Compound & Space group & Case & Method & Remark & Result \\
\hline
CoFeMn$_{4}$Nb$_{2}$ & P1 & - & PBE & - & max. atomic spin moment m$_{s}$ 2.770 μ_B \\
1T-MoTe$_{2}$ & P$\bar{3}$m1 & at 1 GPa & revTPSS & - & N(E) within ~0.2 eV of E$_{F}$ 0.372 states/eV per atom; Fermi velocity averaged over the Fermi surface 3.463 10⁵ m/s \\
Hf$_{2}$Pb$_{3}$S$_{7}$ & I4/mmm & - & r²SCAN & doubtful: it includes the strain energy of another functional's geometry & E$_{form}$ -1.06 eV atom⁻¹ \\
CGe$_{3}$Pb$_{2}$Si$_{2}$ & Amm2 & - & PET-OMat-S (machine-learned potential) & - & atomic volume 23.9 A^3/atom \\
In2GaAlO6 & P-6m2 & +0.8% uniaxial strain along [0001] & PBEsol+D3(BJ) & - & effective mass of electrons 0.21 m_e \\
ErCo6Ni6B6 & R-3m & - & PBE & - & unit-cell parameter a 9.410 Å; c-axis lattice parameter 7.343 Å \\
SnGe9Si6 & P3m1 & +1.2% biaxial strain in the (0001) plane & PBE & - & atomic volume 23.6 A^3/atom \\
GaInMn$_{2}$Ni$_{4}$ & R$\bar{3}$m & - & LDA & - & computed energy gap 0.00 eV \\